Simulation summary

diamond cubic Si (Fd-3m), complex formed by Pt on a lattice site and S on a lattice site, charge -1, spin 1/2, about Cs symmetry / DD-PBE0 on HSE06 geometries (remark: this charge is never the stable one) / net spin on all the Pt atoms 0.22 electrons / net spin on all the S atoms 0.02 electrons / net spin on all the Si atoms 0.76 electrons